BeZn4S5 (space group I-4m2, #119), (100)-oriented surface, 7.4 Å film; mBEEF; computed band gap: 3.45 eV
Sn2Mo2S5Se3 (space group Cm), sheet, 1 layer; HSE06+D3; computed band gap: 0.99 eV